r²SCAN ΔSCF on HSE06 geometries predicts that an O atom (bonded to 3 Al at 1.76 to 1.87 Å; 1.9 Å from the defect's centre; 3.9 Å into the amorphous Al2O3 from the interface at the Ga face (0001) of GaN) at an O vacancy (charge 0; 2.7 Å into the amorphous Al2O3 from the interface at the Ga face (0001) of GaN) in a stack of Al2O3 layer on the (0001) surface of GaN (remark: atoms' shifts narrowly missed their lab check; one small model of the interface; the glass has partly ordered) has a ΔE_B(O 1s) referenced to the average line position inside the a-Al2O3 layer without the defect of 0.05 eV.
r²SCAN+rVV10 predicts that Ir_3 supported on hydroxylated α-Al2O3 (0001) with 15.3 bridging OH/nm² (no reaction with the surface) (remark: this method missed its lab check; the flat form isn't level) has an energy of the heaped or upright form less the flat-lying form of -0.76 eV.